First-principles data

We ran optB88-vdW//r2SCAN+rVV10 on the reaction [C6H4N3]* + Ru(tmm)(CO)3 → [C6H4N3]Ru(tmm)(CO)2* + CO (Ru(tmm)(CO)3 = tricarbonyl(trimethylenemethane)ruthenium) at a full inhibitor layer of benzotriazole (bound by benzotriazole + OH* → C6H4N3* + H2O; 2.1 per nm²), less one molecule per cell, on a-SiO2 (4.1 OH/nm²) (in-plane cell area 1.45 nm²) (remark: not checked against measurements; a lower path may exist; an unconfirmed saddle; one patch of a glass that a learned potential made; the reference layer relaxed to a lower form; the slab has a lower form) and found that its transition-state energy (relative to the separated reactants) is 1.08 eV and its activation barrier (from the adsorbed state) is 2.03 eV.